Calculated properties

scalar-relativistic r²SCAN run on an isolated pair of neutral As and Ru atoms, lowest electronic state found, classical scattering by the repulsive part of the potential, As striking Ru at rest, by laboratory energy (remark: not checked against measurements) finished: nuclear contribution to the stopping cross section at 174 eV = 373 eV Å², nuclear contribution to the stopping cross section at 522 eV = 721 eV Å², nuclear contribution to the stopping cross section at 1741 eV = 1300 eV Å², nuclear contribution to the stopping cross section at 5224 eV = 2080 eV Å²
scalar-relativistic r²SCAN run on isolated neutral Ga–Ta atom pair, tantalum projectile, gallium target at rest, energies in the laboratory system, classical scattering by the repulsive branch of the lowest state identified (remark: not checked against measurements) finished: nuclear contribution to the stopping cross section at 360 eV = 645 eV Å², nuclear contribution to the stopping cross section at 1079 eV = 1240 eV Å², nuclear contribution to the stopping cross section at 3595 eV = 2350 eV Å², nuclear contribution to the stopping cross section at 10786 eV = 3980 eV Å²
scalar-relativistic r²SCAN run on isolated neutral Zn–Sn atom pair, tin projectile, zinc target at rest, energies in the laboratory system, classical scattering by the repulsive branch of the lowest state identified (remark: not checked against measurements) finished: nuclear contribution to the stopping cross section at 282 eV = 571 eV Å², nuclear contribution to the stopping cross section at 845 eV = 1110 eV Å², nuclear contribution to the stopping cross section at 2816 eV = 2010 eV Å², nuclear contribution to the stopping cross section at 8447 eV = 3190 eV Å²
scalar-relativistic r²SCAN run on isolated neutral Ga–Ag atom pair, silver projectile, gallium target at rest, energies in the laboratory system, classical scattering by the repulsive branch of the lowest state identified (remark: not checked against measurements) finished: nuclear contribution to the stopping cross section at 255 eV = 533 eV Å², nuclear contribution to the stopping cross section at 764 eV = 1030 eV Å², nuclear contribution to the stopping cross section at 2547 eV = 1850 eV Å², nuclear contribution to the stopping cross section at 7641 eV = 2960 eV Å²
scalar-relativistic r²SCAN run on isolated neutral He–Rh atom pair, helium projectile, rhodium target at rest, energies in the laboratory system, classical scattering by the repulsive branch of the lowest state identified (remark: not checked against measurements) finished: nuclear contribution to the stopping cross section at 104 eV = 11.3 eV Å², nuclear contribution to the stopping cross section at 312 eV = 17.7 eV Å², nuclear contribution to the stopping cross section at 1039 eV = 24.9 eV Å², nuclear contribution to the stopping cross section at 3117 eV = 26.7 eV Å²
scalar-relativistic r²SCAN run on isolated neutral C–Bi atom pair, carbon projectile, bismuth target at rest, energies in the laboratory system, classical scattering by the repulsive branch of the lowest state identified (remark: not checked against measurements) finished: nuclear contribution to the stopping cross section at 106 eV = 34.1 eV Å², nuclear contribution to the stopping cross section at 317 eV = 59.6 eV Å², nuclear contribution to the stopping cross section at 1057 eV = 97.9 eV Å², nuclear contribution to the stopping cross section at 3172 eV = 135 eV Å²
scalar-relativistic r²SCAN run on isolated neutral Al–Cr atom pair, aluminum projectile, chromium target at rest, energies in the laboratory system, classical scattering by the repulsive branch of the lowest state identified (remark: not checked against measurements) finished: nuclear contribution to the stopping cross section at 152 eV = 208 eV Å², nuclear contribution to the stopping cross section at 456 eV = 357 eV Å², nuclear contribution to the stopping cross section at 1519 eV = 534 eV Å², nuclear contribution to the stopping cross section at 4557 eV = 724 eV Å²
scalar-relativistic r²SCAN run on isolated neutral C–Sr atom pair, carbon projectile, strontium target at rest, energies in the laboratory system, classical scattering by the repulsive branch of the lowest state identified (remark: not checked against measurements) finished: nuclear contribution to the stopping cross section at 114 eV = 60.7 eV Å², nuclear contribution to the stopping cross section at 341 eV = 105 eV Å², nuclear contribution to the stopping cross section at 1137 eV = 158 eV Å², nuclear contribution to the stopping cross section at 3411 eV = 202 eV Å²
scalar-relativistic r²SCAN run on isolated neutral Br–Bi atom pair, bromine projectile, bismuth target at rest, energies in the laboratory system, classical scattering by the repulsive branch of the lowest state identified (remark: not checked against measurements) finished: nuclear contribution to the stopping cross section at 138 eV = 305 eV Å², nuclear contribution to the stopping cross section at 415 eV = 580 eV Å², nuclear contribution to the stopping cross section at 1382 eV = 1090 eV Å², nuclear contribution to the stopping cross section at 4147 eV = 1790 eV Å²
scalar-relativistic r²SCAN run on isolated neutral H–Au atom pair, gold projectile, hydrogen target at rest, energies in the laboratory system, classical scattering by the repulsive branch of the lowest state identified (remark: not checked against measurements) finished: nuclear contribution to the stopping cross section at 19640 eV = 232 eV Å², nuclear contribution to the stopping cross section at 58921 eV = 356 eV Å², nuclear contribution to the stopping cross section at 196403 eV = 468 eV Å², nuclear contribution to the stopping cross section at 589210 eV = 518 eV Å²
scalar-relativistic r²SCAN run on an isolated pair of neutral Co and Sn atoms, lowest electronic state found, classical scattering by the repulsive part of the potential, Sn striking Co at rest, by laboratory energy (remark: not checked against measurements) finished: nuclear contribution to the stopping cross section at 301 eV = 582 eV Å², nuclear contribution to the stopping cross section at 904 eV = 1100 eV Å², nuclear contribution to the stopping cross section at 3014 eV = 1970 eV Å², nuclear contribution to the stopping cross section at 9043 eV = 3160 eV Å²
scalar-relativistic r²SCAN run on isolated neutral H–Kr atom pair, hydrogen projectile, krypton target at rest, energies in the laboratory system, classical scattering by the repulsive branch of the lowest state identified (remark: not checked against measurements) finished: nuclear contribution to the stopping cross section at 101 eV = 2.41 eV Å², nuclear contribution to the stopping cross section at 304 eV = 3.09 eV Å², nuclear contribution to the stopping cross section at 1012 eV = 3.47 eV Å², nuclear contribution to the stopping cross section at 3036 eV = 3.31 eV Å²
scalar-relativistic r²SCAN run on an isolated pair of neutral S and W atoms, lowest electronic state found, classical scattering by the repulsive part of the potential, S striking W at rest, by laboratory energy (remark: not checked against measurements) finished: nuclear contribution to the stopping cross section at 117 eV = 120 eV Å², nuclear contribution to the stopping cross section at 352 eV = 224 eV Å², nuclear contribution to the stopping cross section at 1174 eV = 395 eV Å², nuclear contribution to the stopping cross section at 3523 eV = 609 eV Å²
scalar-relativistic r²SCAN run on an isolated pair of neutral Br and Cs atoms, lowest electronic state found, classical scattering by the repulsive part of the potential, Cs striking Br at rest, by laboratory energy (remark: not checked against measurements) finished: nuclear contribution to the stopping cross section at 266 eV = 715 eV Å², nuclear contribution to the stopping cross section at 799 eV = 1290 eV Å², nuclear contribution to the stopping cross section at 2663 eV = 2290 eV Å², nuclear contribution to the stopping cross section at 7990 eV = 3590 eV Å²
scalar-relativistic r²SCAN run on isolated neutral Mo–Pd atom pair, palladium projectile, molybdenum target at rest, energies in the laboratory system, classical scattering by the repulsive branch of the lowest state identified (remark: not checked against measurements) finished: nuclear contribution to the stopping cross section at 211 eV = 484 eV Å², nuclear contribution to the stopping cross section at 633 eV = 960 eV Å², nuclear contribution to the stopping cross section at 2109 eV = 1880 eV Å², nuclear contribution to the stopping cross section at 6327 eV = 3060 eV Å²
scalar-relativistic r²SCAN run on isolated neutral Cr–Sb atom pair, antimony projectile, chromium target at rest, energies in the laboratory system, classical scattering by the repulsive branch of the lowest state identified (remark: not checked against measurements) finished: nuclear contribution to the stopping cross section at 334 eV = 646 eV Å², nuclear contribution to the stopping cross section at 1003 eV = 1190 eV Å², nuclear contribution to the stopping cross section at 3342 eV = 2050 eV Å², nuclear contribution to the stopping cross section at 10025 eV = 3220 eV Å²
scalar-relativistic r²SCAN run on an isolated pair of neutral N and Se atoms, lowest electronic state found, classical scattering by the repulsive part of the potential, N striking Se at rest, by laboratory energy (remark: not checked against measurements) finished: nuclear contribution to the stopping cross section at 118 eV = 74.0 eV Å², nuclear contribution to the stopping cross section at 353 eV = 128 eV Å², nuclear contribution to the stopping cross section at 1177 eV = 195 eV Å², nuclear contribution to the stopping cross section at 3532 eV = 256 eV Å²
scalar-relativistic r²SCAN run on an isolated pair of neutral Cd and Sb atoms, lowest electronic state found, classical scattering by the repulsive part of the potential, Sb striking Cd at rest, by laboratory energy (remark: not checked against measurements) finished: nuclear contribution to the stopping cross section at 208 eV = 566 eV Å², nuclear contribution to the stopping cross section at 625 eV = 1120 eV Å², nuclear contribution to the stopping cross section at 2083 eV = 2100 eV Å², nuclear contribution to the stopping cross section at 6249 eV = 3420 eV Å²
scalar-relativistic r²SCAN run on isolated neutral Cl–As atom pair, chlorine projectile, arsenic target at rest, energies in the laboratory system, classical scattering by the repulsive branch of the lowest state identified (remark: not checked against measurements) finished: nuclear contribution to the stopping cross section at 147 eV = 236 eV Å², nuclear contribution to the stopping cross section at 442 eV = 409 eV Å², nuclear contribution to the stopping cross section at 1473 eV = 679 eV Å², nuclear contribution to the stopping cross section at 4419 eV = 978 eV Å²
scalar-relativistic r²SCAN run on isolated neutral Ti–In atom pair, indium projectile, titanium target at rest, energies in the laboratory system, classical scattering by the repulsive branch of the lowest state identified (remark: not checked against measurements) finished: nuclear contribution to the stopping cross section at 340 eV = 631 eV Å², nuclear contribution to the stopping cross section at 1020 eV = 1130 eV Å², nuclear contribution to the stopping cross section at 3399 eV = 1990 eV Å², nuclear contribution to the stopping cross section at 10196 eV = 3080 eV Å²
scalar-relativistic r²SCAN run on isolated neutral As–Kr atom pair, krypton projectile, arsenic target at rest, energies in the laboratory system, classical scattering by the repulsive branch of the lowest state identified (remark: not checked against measurements) finished: nuclear contribution to the stopping cross section at 212 eV = 470 eV Å², nuclear contribution to the stopping cross section at 636 eV = 842 eV Å², nuclear contribution to the stopping cross section at 2118 eV = 1510 eV Å², nuclear contribution to the stopping cross section at 6355 eV = 2370 eV Å²
scalar-relativistic r²SCAN run on isolated neutral Be–I atom pair, iodine projectile, beryllium target at rest, energies in the laboratory system, classical scattering by the repulsive branch of the lowest state identified (remark: not checked against measurements; the basis may hold a barely bound electron too tightly) finished: nuclear contribution to the stopping cross section at 45244 eV = 1430 eV Å²
scalar-relativistic r²SCAN run on isolated neutral Cl–Ar atom pair, chlorine projectile, argon target at rest, energies in the laboratory system, classical scattering by the repulsive branch of the lowest state identified (remark: not checked against measurements) finished: nuclear contribution to the stopping cross section at 189 eV = 323 eV Å², nuclear contribution to the stopping cross section at 566 eV = 560 eV Å², nuclear contribution to the stopping cross section at 1887 eV = 809 eV Å², nuclear contribution to the stopping cross section at 5662 eV = 1040 eV Å²
scalar-relativistic r²SCAN run on isolated neutral In–I atom pair, iodine projectile, indium target at rest, energies in the laboratory system, classical scattering by the repulsive branch of the lowest state identified (remark: not checked against measurements) finished: nuclear contribution to the stopping cross section at 211 eV = 594 eV Å², nuclear contribution to the stopping cross section at 632 eV = 1160 eV Å², nuclear contribution to the stopping cross section at 2105 eV = 2200 eV Å², nuclear contribution to the stopping cross section at 6316 eV = 3530 eV Å²
scalar-relativistic r²SCAN run on isolated neutral P–Ru atom pair, phosphorus projectile, ruthenium target at rest, energies in the laboratory system, classical scattering by the repulsive branch of the lowest state identified (remark: not checked against measurements) finished: nuclear contribution to the stopping cross section at 131 eV = 170 eV Å², nuclear contribution to the stopping cross section at 392 eV = 322 eV Å², nuclear contribution to the stopping cross section at 1306 eV = 545 eV Å², nuclear contribution to the stopping cross section at 3919 eV = 789 eV Å²
scalar-relativistic r²SCAN run on isolated neutral S–Pb atom pair, sulfur projectile, lead target at rest, energies in the laboratory system, classical scattering by the repulsive branch of the lowest state identified (remark: not checked against measurements) finished: nuclear contribution to the stopping cross section at 115 eV = 120 eV Å², nuclear contribution to the stopping cross section at 346 eV = 222 eV Å², nuclear contribution to the stopping cross section at 1155 eV = 398 eV Å², nuclear contribution to the stopping cross section at 3464 eV = 605 eV Å²
scalar-relativistic r²SCAN run on isolated neutral N–Mn atom pair, nitrogen projectile, manganese target at rest, energies in the laboratory system, classical scattering by the repulsive branch of the lowest state identified (remark: not checked against measurements) finished: nuclear contribution to the stopping cross section at 125 eV = 75.3 eV Å², nuclear contribution to the stopping cross section at 376 eV = 136 eV Å², nuclear contribution to the stopping cross section at 1255 eV = 219 eV Å², nuclear contribution to the stopping cross section at 3765 eV = 271 eV Å²
scalar-relativistic r²SCAN run on an isolated pair of neutral Mn and Ni atoms, lowest electronic state found, classical scattering by the repulsive part of the potential, Ni striking Mn at rest, by laboratory energy (remark: not checked against measurements) finished: nuclear contribution to the stopping cross section at 207 eV = 317 eV Å², nuclear contribution to the stopping cross section at 621 eV = 591 eV Å², nuclear contribution to the stopping cross section at 2068 eV = 1070 eV Å², nuclear contribution to the stopping cross section at 6205 eV = 1710 eV Å²
scalar-relativistic r²SCAN run on isolated neutral Co–As atom pair, cobalt projectile, arsenic target at rest, energies in the laboratory system, classical scattering by the repulsive branch of the lowest state identified (remark: not checked against measurements) finished: nuclear contribution to the stopping cross section at 179 eV = 315 eV Å², nuclear contribution to the stopping cross section at 536 eV = 604 eV Å², nuclear contribution to the stopping cross section at 1787 eV = 1080 eV Å², nuclear contribution to the stopping cross section at 5360 eV = 1630 eV Å²
scalar-relativistic r²SCAN run on isolated neutral F–Ca atom pair, fluorine projectile, calcium target at rest, energies in the laboratory system, classical scattering by the repulsive branch of the lowest state identified (remark: not checked against measurements) finished: nuclear contribution to the stopping cross section at 147 eV = 142 eV Å², nuclear contribution to the stopping cross section at 442 eV = 247 eV Å², nuclear contribution to the stopping cross section at 1474 eV = 390 eV Å², nuclear contribution to the stopping cross section at 4422 eV = 470 eV Å²
scalar-relativistic r²SCAN run on isolated neutral Rb–Sr atom pair, strontium projectile, rubidium target at rest, energies in the laboratory system, classical scattering by the repulsive branch of the lowest state identified (remark: not checked against measurements) finished: nuclear contribution to the stopping cross section at 203 eV = 539 eV Å², nuclear contribution to the stopping cross section at 608 eV = 944 eV Å², nuclear contribution to the stopping cross section at 2025 eV = 1590 eV Å², nuclear contribution to the stopping cross section at 6076 eV = 2500 eV Å²
scalar-relativistic r²SCAN run on isolated neutral O–Au atom pair, gold projectile, oxygen target at rest, energies in the laboratory system, classical scattering by the repulsive branch of the lowest state identified (remark: not checked against measurements) finished: nuclear contribution to the stopping cross section at 1331 eV = 554 eV Å², nuclear contribution to the stopping cross section at 3993 eV = 1020 eV Å², nuclear contribution to the stopping cross section at 13311 eV = 1800 eV Å², nuclear contribution to the stopping cross section at 39934 eV = 2620 eV Å²